Computed values

We ran rev-vdW-DF2 on RuF on B-precovered Ru(0001) (23.6 B/nm²) (surface cell area 1.02 nm²) (remark: this method missed its lab check on clean surfaces; the layer has a lower arrangement that the search missed; the search may have missed a lower arrangement of the layer) and found that its reaction energy of formation from solid ruthenium, gaseous HF and gaseous H₂ is -0.92 eV and its weakening of adsorption relative to the clean surface (positive if weaker) is -1.17 eV.
When atomic Mo adsorbed on Mo(321) precovered with 5.4 F per nm² (1.11 nm² cell) is calculated with optB88-vdW//rev-vdW-DF2 (remark: the same calculation in rev-vdW-DF2 missed its lab check on clean surfaces), the formation energy against Mo(s) is 0.95 eV and the weakening of adsorption relative to the clean surface (positive if weaker) is 0.46 eV.